Simulation summary

Calculations on triclinic Fe1 Fr4 Ga3 S8 (space group P1, no. 1) with r2SCAN+rVV10 yield an occupied S 3p band center relative to the valence band maximum of -1.79 eV.